Ru interstitial in hydrogenated amorphous silicon carbonitride (a-SiCN:H, 21 at.% H), averaged over cells with only the lowest-energy site of each counted; r²SCAN+rVV10 on r²SCAN geometries (remark: not checked against measurements; the glass is a bond-switching model; charge or spin leaves the guest in some cells; an electronic state is unsure; the guest binds to a flaw of the glass in some cells); transition level above valence band (+1/0): 0.41 eV
a-SiCN:H (21 at.% H, Si46N32C26H28), reaction Si-H + HCl → Si-Cl + H2 of one molecule with one Si-H bond, at one 1.49 Å bond picked as typical, with the attacked Si bonded to 1 H, 1 N and 2 C, and the leaving H to 1 Si, with the molecule beside it, before it reacts; r²SCAN+rVV10 (remark: the glass is a bond-switching model; other bonds change too); Bader charge of the attacked Si: 2.76 e; Bader charge of the leaving H: -0.68 e; Bader charge of the molecule's Cl: -0.30 e; Bader charge of the transferred H: 0.28 e
amorphous In-Ga-Zn-O (In:Ga:Zn = 1:3:2), O atom (of a hydroxyl; neighbours Ga at 1.98 Å (which has 3 O), Ga at 2.14 Å (5 O), In at 2.26 Å (5 O); H at 0.973 Å; 0.97 Å from the defect) at interstitial H (charge -1; as a hydroxyl; nearest metals Ga at 2.4 Å, Ga at 2.7 Å, Ga at 2.7 Å, Zn at 2.7 Å and Zn at 2.7 Å); DFT-r2SCAN (remark: such values missed their lab check; a learned potential made the glass; metals trap two of the electrons, and in HSE06 such forms are almost never as stable as charge +1; includes a lasting rearrangement of the glass); quadrupole coupling C_Q of ¹⁷O: -5.67 MHz; field-gradient asymmetry η: 0.44
MgZnO2 (Pmc21), interstitial Pd, an ordered alloy, with the pure elements as reservoirs; r²SCAN with HSE06 band edges (remark: a lower state may be missing; not checked against measurements); formation energy with Fermi level in mid gap: 3.98 eV; most stable charge with Fermi level in mid gap: 1 e
Ge-O bond breaking by HF(aq) plus H3O⁺(aq) in SiGe modeled as a Ge(SiH3)3-OH cluster, +3 explicit H2O, [preassociated etchant] = 1 M, direct path, no adduct, not the lowest found; r²SCAN-D4/SMD//B3LYP-D4 (remark: this method missed its lab check; rough, as a constrained structure stands in for a saddle); Gibbs energy barrier at 25 °C (largest rise from the reactants or any minimum reached first): 46.5 kJ/mol
amorphous In-Zn oxide (In:Zn = 1:5), Zn atom (bonded to 4 O; 3.32 Å from the defect) at an O vacancy (charge +2; the missing O was bonded to 4 Zn; nearest metals Zn at 1.9 Å, Zn at 2.0 Å, Zn at 2.1 Å, Zn at 2.9 Å and Zn at 3.3 Å); HSE06 on r²SCAN geometries (remark: such values missed their lab check; a learned potential made the glass); quadrupole coupling C_Q of ⁶⁷Zn: -27.7 MHz
clean m-ZrO2(-111), C atom (bonded to 3 H and Si; one of 3 alike) of intact adsorbed SiHMe3, θ = 0.75 nm⁻²; PBEsol ΔSCF on r²SCAN+rVV10 geometries (remark: its lab check passed, but had no case like this; at best metastable, as a reacted form is lower); core-level C 1s binding energy (from the vacuum level of the adsorbate-free surface, calibrated to one measured line): 289.70 eV
Ni(tmeda)Cl2(ads) + Al(CH3)2(ads) → Ni(tmeda)Cl(ads) + Al(CH3)2Cl(ads) on Ni2Al3(10-11) with Al termination, tmeda: tetramethylethylenediamine; optB88-vdW//rev-vdW-DF2 (remark: this method puts whole depositions too far uphill); reaction energy (each species adsorbed separately): -0.58 eV
hexagonal lanthana (No. 164), complex of the H interstitial and Si on the La site, charge +1, spin 1/2, about C1 symmetry, nucleus: Si with 4 O at 1.64 to 1.67 Å, part of the defect, 4.07 Å from the atom with the most spin; DD-PBE0 on HSE06 geometries (remark: this charge is never the stable one; probably depends on the cell's size; the isotropic part lacks core polarization); isotropic ²⁹Si hyperfine coupling a: -13.4 MHz; axial ²⁹Si hyperfine coupling b (A∥ = a + 2b): -0.28 MHz
ABC-type thermal ALD of W on W(110) (A = WBr5, B = CH3CH2I, C = H2), doses: 10 Pa for 2 s then 100 Pa for 10 s then 100 Pa for 10 s, with 5 s purges; a mean-field microkinetic model on r²SCAN+rVV10//rev-vdW-DF2 (worse than guessing on published processes) (remark: this model missed its lab check; depends on steps whose barriers are unknown; no growth of W, with solid WC favoured; that may be false, as this functional puts deposition too far uphill); net W growth per cycle (300 °C): 0.00 atoms/nm²; net W growth per cycle (400 °C): 0.00 atoms/nm²
zinc blende ZnO with Y on 12.5% of the cation sites and compensating vacancies on 6.25% of the cation sites, stress-free, one quasi-random Zn39Y6O48 cell; DFT-r2SCAN (remark: the same calculation in HSE06 missed its lab check); computed band gap (counting any defect levels): 1.51 eV
cobalt (Co) (No. 194), pure shear stress on the (0001) plane in the [2-1-10] direction; DFT-PBEsol (remark: not checked against measurements; in PBEsol an instability sets in before the peak); engineering shear strain at the peak stress: 14.9 %
fourth transition state in the aqueous cleavage of the Si-O bond of SiF3-OSn(OH)3 (a cluster model of a silicate of Sn) by water (helped by H3PO4), 3 further explicit waters, etchant at 1 mol/L, associative path; at this point: Si-O breaks; B3LYP-D4/C-PCM; Si-O distance (bond to the leaving group): 2.265 Å; magnitude of the imaginary frequency: 72 cm-1
As1 Ge1 Se1 (No. 52), Pd interstitial, using elemental reference phases for the atomic chemical potentials; r²SCAN+rVV10 with HSE06 band edges (remark: a lower state may be missing; not checked against measurements); formation energy with Fermi level in mid gap: 0.49 eV; most stable charge with Fermi level in mid gap: 0.00 e
ring opening of adsorbed cyclo[CH(O)CHCHCHCHCH] to CHCHCHCHCHCHO* on Rh(100); r²SCAN+rVV10//rev-vdW-DF2 (remark: the same calculation in rev-vdW-DF2 missed its lab check); activation barrier from the adsorbed reactant: 0.91 eV
ferroelectric o-phase (Pca21) Hf0.5Zr0.5O2 (001) layer between two grounded N-terminated TiN (111) contacts, 8 cation planes thick, ordered alloy, rock-salt TiN strained to fit the film, abrupt single-domain model, polarization counted from cubic fluorite, with 1 O added for each outermost cation at its top interface, polarized toward the top interface; TASK on r²SCAN+rVV10 geometries (remark: the same calculation in HSE06 missed its lab check; an electrode reconstructed); electron barrier (interface that the polarization points away from): 2.51 eV; electron barrier (interface that the polarization points toward): 2.66 eV; hole barrier (interface that the polarization points away from): 2.83 eV; hole barrier (interface that the polarization points toward): 2.68 eV